Calculated properties

At the HSE level, As on Ga's site next to B on Ga's site in zinc-blende GaAs (F-43m) (charge +1, spin 1/2, about Cs symmetry, nucleus: B with 4 As at 2.13 to 2.16 Å, part of the defect, 2.13 Å from the atom with the most spin) shows a ¹¹B quadrupolar coupling constant CQ of -0.13 MHz, a Voronoi spin population of the atom of 0.025 electrons, an integrated s spin density inside the atomic PAW sphere of 0.001 electrons and a local p-channel spin population (PAW-sphere projection) of 0.005 electrons.
According to HSE, a defect pair of a carbon substitutional on boron and a boron-site vacancy in cubic boron nitride (charge +1, spin 3/2, about Cs symmetry, nucleus: B with 4 N at 1.53 to 1.57 Å, 3.08 Å from the atom with the most spin, mean of 2 alike) (remark: the sign means little, as η is near 1) has a ¹¹B quadrupolar coupling constant CQ of 0.23 MHz and an asymmetry parameter of the electric-field-gradient (EFG) tensor of 0.91.
At the r2SCAN on HSE06 geometries level, a defect pair of a boron substitutional on silicon and a chlorine substitutional on carbon in 4H-carborundum (4H polytype, charge +1, spin 1/2, on the hexagonal site of C and the quasi-cubic site of Si, about C1 symmetry, nucleus: B with 3 C at 1.64 to 1.65 Å, part of the defect, 3.96 Å from the atom with the most spin) shows a ¹¹B quadrupolar coupling constant CQ of 4.15 MHz and a Voronoi spin population of the atom of 0.023 electrons.
According to r2SCAN on HSE06 geometries, a defect pair of an aluminum substitutional on magnesium and a boron substitutional on magnesium in magnesia (charge +1, spin 1/2, about Cs symmetry, nucleus: B with 3 O at 1.53 Å and 3 Mg at 2.53 Å, part of the defect and with the most spin) has a ¹¹B quadrupolar coupling constant CQ of -1.55 MHz and a Voronoi spin population of the atom of 0.658 electrons.
According to r2SCAN on HSE06 geometries, B on Si's site next to F on O's site in Si2N2O (Cmc21) (charge -1, spin 1/2, about C1 symmetry, nucleus: B with 3 N at 1.47 to 1.49 Å, part of the defect, 3.5 Å from the atom with the most spin) (remark: this charge is never the stable one) has a ¹¹B quadrupolar coupling constant CQ of 3.32 MHz and a Voronoi spin population of the atom of 0.021 electrons.